Computed values

Compound & Case & Functional & Remark & Binding energy per atom against isolated adatoms (positive if bound) [eV] & Energy to detach one atom as an isolated adatom [eV] & Energy per atom relative to the bulk metal [eV] & Binding energy per atom against free atoms (positive if bound) [eV] \\
\hline
a 2-atom Al cluster on Si(111), with one H on each top Si atom & lowest form found, unreacted with the surface & DFT-PBEsol & the same calculation in r2SCAN+rVV10 missed its lab check; rests on an intact structure that is metastable against reacting with the surface & 0.35 & 0.71 & 2.09 & 1.72 \\